Computed values

According to r²SCAN, vacancy-assisted Fe migration in hexagonal Ti (space group P6_3/mmc) (on Ti's site, paired with a vacancy of Ti) has a magnetic moment of Fe (in the lowest state) of 2.78 μB, a relaxation volume (in the lowest state) of -10.7 Å³ and a shortest Fe-Ti distance (in the lowest state) of 2.77 Å. According to optB86b-vdW on r2SCAN geometries, Fe on C's site in Ta2C (space group P-3m1) has a magnetic moment of Fe of 0 μB. According to RPBE on r2SCAN geometries, Fe at the Ti position (FeTi) in tetragonal C1 N1 Ti2 (space group I4_1/amd) (an ordered alloy) has a magnetic moment of Fe of 2.73 μB. At the RPBE on r2SCAN geometries level, vacancy-assisted Fe migration in cubic C1 Zr1 (space group Fm-3m) (on Zr's site, paired with a vacancy of Zr) shows a magnetic moment of Fe (in the lowest state) of 1.59 μB.